r2SCAN gives an O atom (bonded to 1 Ga and 3 Zn; 2.45 Å from the defect) at interstitial H (charge -1; as H on metal; nearest metals Zn at 1.7 Å, Zn at 1.8 Å, In at 2.2 Å, Zn at 2.5 Å and In at 3.2 Å) in amorphous InGaZnO₄ (a-InGaZnO₄) (remark: not checked against measurements; a learned potential made the glass; usually not the lowest form at this charge; without the cell's charged background, about 0.2 eV higher per unit of positive charge; with the core hole its sign may differ) an O 1s XPS binding energy shift (initial-state approximation) referenced to the mean of all O sites in the defect-free film of 0.40 eV and an O 1s binding energy shift without final-state effects, relative to the same atom in the absence of the defect of -0.20 eV.